Compound & Symmetry & Theory & Direct absorption onset at α = 1 μm⁻¹ [eV] & Calculated energy difference ΔE (absorption onset minus band gap) [eV] & Direct absorption onset at α = 10 μm⁻¹ [eV] & Direct absorption coefficient at 589 nm [per μm] & η_max of an ideal 0.5 μm thick solar cell (direct transitions only) [%] \\
\hline
Na4SrCl6 & Cmcm & r2SCAN shifted to the HSE06 gap & 6.58 & 0.09 & 7.23 & 0.00 & 0.0 \\
K2Mg3F8 & C2/m & r2SCAN shifted to the HSE06 gap & 8.90 & 0.19 & 9.59 & 0.00 & 0.0 \\
BaPuV2O8 & C2/m & r2SCAN shifted to the HSE06 gap & 3.37 & 0.10 & 5.12 & 0.00 & 1.0 \\
PCl5 & C2/m & r2SCAN+rVV10 shifted to the HSE06 gap & 3.19 & 0.05 & 3.26 & 0.00 & 2.6 \\
K3NaP2O7 & C2221 & r2SCAN shifted to the HSE06 gap & 7.66 & 1.24 & 8.39 & 0.00 & 0.0 \\
RbMgMnBr5 & C2/c & r2SCAN+U+rVV10 shifted to the HSE06 gap & 4.90 & 0.07 & 5.32 & 0.00 & 0.0 \\
CoSO4 & P3121 & r2SCAN+U shifted to the HSE06 gap & 5.20 & 0.03 & 6.21 & 0.00 & 0.0 \\
FrNbCl6 & C2/c & r2SCAN+rVV10 shifted to the HSE06 gap & 3.51 & 0.10 & 3.59 & 0.00 & 1.3 \\
Nb3Sb(PO4)6 & Pc & r2SCAN shifted to the HSE06 gap & 2.96 & 0.05 & 3.44 & 0.00 & 4.7 \\
C4H10Cl2N6O4Zn & P21/c & r2SCAN+rVV10 shifted to the HSE06 gap & 6.27 & 0.15 & 6.52 & 0.00 & 0.0 \\
Na5IBr4 & I4/mmm & r2SCAN shifted to the HSE06 gap + spin-orbit coupling & 4.92 & 0.25 & 6.11 & 0.00 & 0.0 \\
Rb2Ag3Cl5 & C2/m & r2SCAN+rVV10 shifted to the HSE06 gap & 3.68 & 0.34 & 5.29 & 0.00 & 0.6 \\
BaCrSn2F8 & P-1 & r2SCAN+U+rVV10 shifted to the HSE06 gap & 3.81 & 0.26 & 4.33 & 0.00 & 0.4 \\
Rb2U2O7 & P21/c & r2SCAN shifted to the HSE06 gap + spin-orbit coupling & 3.47 & 0.34 & 4.07 & 0.00 & 1.6 \\
LiH2I & Cmcm & r2SCAN+rVV10 shifted to the HSE06 gap & 6.32 & 0.24 & 6.45 & 0.00 & 0.0 \\
RbLiNpBr5 & C2/c & r2SCAN+rVV10 shifted to the HSE06 gap & 4.63 & 0.84 & 5.07 & 0.00 & 0.1 \\
Cs2Pb(SO4)2 & R-3m & r2SCAN shifted to the HSE06 gap & 5.98 & 0.11 & 6.13 & 0.00 & 0.0 \\
Cs5H2F3 & C2/m & r2SCAN+rVV10 shifted to the HSE06 gap & 4.50 & 0.21 & 4.69 & 0.00 & 0.0 \\
Rb2Li3GaO4 & Ibam & r2SCAN shifted to the HSE06 gap & 5.48 & 0.16 & 6.00 & 0.00 & 0.0 \\
Bi3O3(PO4) & C2/m & r2SCAN shifted to the HSE06 gap & 3.74 & 0.21 & 4.91 & 0.00 & 0.4 \\
RbFeScF6 & C2 & r2SCAN+U shifted to the HSE06 gap & 4.64 & 0.51 & 8.50 & 0.00 & 0.0 \\
MgCrF6 & R-3 & r2SCAN+U shifted to the HSE06 gap & 3.29 & 0.17 & 3.34 & 0.00 & 1.4 \\
K4ZnW3O12 & P-1 & r2SCAN shifted to the HSE06 gap & 6.18 & 0.06 & 6.43 & 0.00 & 0.0 \\
Sr4CoNbO8 & Cmmm & r2SCAN+U shifted to the HSE06 gap & 4.21 & 0.56 & 4.72 & 0.00 & 0.0 \\
CaMgS2 & P4/mmm & r2SCAN shifted to the HSE06 gap & 3.34 & 0.20 & 4.54 & 0.00 & 1.8 \\
MgNiBr4 & R-3m & r2SCAN+U+rVV10 shifted to the HSE06 gap & 3.81 & 0.30 & 4.03 & 0.00 & 0.2 \\
C10H12AgF4N2NbO3 & Cmme & r2SCAN+rVV10 shifted to the HSE06 gap & 3.87 & 0.68 & 4.94 & 0.00 & 0.4 \\
rooseveltite (BiAsO4) & - & r2SCAN shifted to the HSE06 gap & 4.95 & 0.13 & 5.23 & 0.00 & 0.0 \\
SrHCl & P4/nmm & r2SCAN shifted to the HSE06 gap & 5.12 & 0.05 & 6.20 & 0.00 & 0.0 \\
YNi2PaO6 & P21/c & r2SCAN+U shifted to the HSE06 gap & 4.32 & 0.10 & 4.50 & 0.00 & 0.0 \\
CrO & Cccm & r2SCAN+U shifted to the HSE06 gap & 3.28 & 0.43 & 3.49 & 0.00 & 2.2 \\
Li2BeTiO4 & I-4 & r2SCAN shifted to the HSE06 gap & 6.88 & 0.08 & 6.92 & 0.00 & 0.0 \\